DFT results

| Compound | Case | Method | Remark | Initial-state O 1s binding-energy shift (relative to its element's mean in the defect-free film) [eV] | Initial-state O 1s binding-energy shift (relative to the same atom without the defect) [eV] |
|---|---|---|---|---|---|
| non-crystalline In-Ga oxide of metal composition In:Ga = 3:1 | O atom (bonded to 4 In; 2.88 Å from the defect) at an O vacancy holding one H (charge +1; as H on metal; the missing O was bonded to 4 In; nearest metals In at 2.2 Å, In at 2.3 Å, In at 2.3 Å, In at 2.4 Å and In at 3.6 Å) | DFT-r2SCAN | not checked against measurements; a learned potential made the glass; without the cell's charged background, about 0.2 eV higher per unit of positive charge; with the core hole its sign may differ | 0.34 | -0.09 |
| non-crystalline In-Ga oxide of metal composition In:Ga = 2:1 | O atom (bonded to 2 In and 1 Ga; 3.00 Å from the defect) at interstitial H (charge -1; as H on metal; nearest metals Ga at 1.6 Å, In at 2.5 Å, In at 2.8 Å, In at 3.0 Å and Ga at 3.2 Å) | DFT-r2SCAN | not checked against measurements; a learned potential made the glass; usually not the lowest form at this charge; without the cell's charged background, about 0.2 eV higher per unit of positive charge; with the core hole its sign may differ | -0.14 | 0.07 |
| a-In–Ga–Zn–O with cation ratio In:Ga:Zn = 3:2:1 | O atom (bonded to 2 In and 1 Ga; to 3 In without the defect; 2.74 Å from the defect) at an O vacancy holding two H (charge 0; as two H on metals; the missing O was bonded to 2 In, 1 Ga and 1 Zn; nearest metals Zn at 1.7 Å, Ga at 2.0 Å, In at 2.8 Å, In at 2.8 Å and In at 3.2 Å) | DFT-r2SCAN | not checked against measurements; a learned potential made the glass; includes a lasting rearrangement of the glass; with the core hole its sign may differ | 0.07 | 0.12 |
| non-crystalline In-Ga oxide of metal composition In:Ga = 1:5 | O atom (bonded to 1 In and 2 Ga; 3.57 Å from the defect) at an O vacancy holding one H (charge +1; as H on metal; the missing O was bonded to 1 In and 2 Ga; nearest metals Ga at 1.7 Å, In at 2.2 Å, Ga at 2.8 Å, Ga at 3.0 Å and Ga at 3.3 Å) | DFT-r2SCAN | not checked against measurements; a learned potential made the glass; includes a lasting rearrangement of the glass; without the cell's charged background, about 0.2 eV higher per unit of positive charge; with the core hole its sign may differ | 0.51 | 0.14 |
| amorphous In-Zn oxide (In:Zn = 2:1) | O atom (bonded to 3 In and 1 Zn; to 2 In and 2 Zn without the defect; 2.66 Å from the defect) at an O vacancy (charge +2; the missing O was bonded to 3 In; nearest metals In at 2.0 Å, In at 2.0 Å, In at 2.2 Å, In at 3.4 Å and In at 3.4 Å) | DFT-r2SCAN | not checked against measurements; a learned potential made the glass; without the cell's charged background, about 0.2 eV higher per unit of positive charge; with the core hole its sign may differ | -0.06 | 0.07 |
| amorphous-phase Ga2O3 | O atom (bonded to 3 Ga; 2.64 Å from the defect) at an O vacancy holding one H (charge +1; as H on metal; the missing O was bonded to 3 Ga; nearest metals Ga at 1.9 Å, Ga at 2.0 Å, Ga at 2.4 Å, Ga at 2.8 Å and Ga at 3.6 Å) | DFT-r2SCAN | not checked against measurements; a learned potential made the glass; without the cell's charged background, about 0.2 eV higher per unit of positive charge; with the core hole its sign may differ | 0.60 | 0.01 |
| non-crystalline In-Zn oxide of metal composition In:Zn = 1:5 | O atom (bonded to 2 In and 1 Zn; 3.10 Å from the defect) at an O vacancy holding one H (charge +1; as H on metal; the missing O was bonded to 2 In and 2 Zn; nearest metals Zn at 1.9 Å, In at 2.2 Å, In at 2.4 Å, Zn at 2.7 Å and Zn at 3.6 Å) | DFT-r2SCAN | not checked against measurements; a learned potential made the glass; without the cell's charged background, about 0.2 eV higher per unit of positive charge; with the core hole its sign may differ | -0.31 | 0.16 |
| amorphous Ga-Zn oxide (Ga:Zn = 5:1) | O atom (bonded to 4 Ga; to 3 Ga without the defect; 3.95 Å from the defect) at an O vacancy holding one H (charge -1; as H on metal; the missing O was bonded to 3 Ga; nearest metals Ga at 1.9 Å, Ga at 2.0 Å, Ga at 2.5 Å, Ga at 2.9 Å and Zn at 3.0 Å) | DFT-r2SCAN | not checked against measurements; a learned potential made the glass; metals trap two of the electrons; includes a lasting rearrangement of the glass; without the cell's charged background, about 0.2 eV higher per unit of positive charge; with the core hole its sign may differ | -0.28 | -0.28 |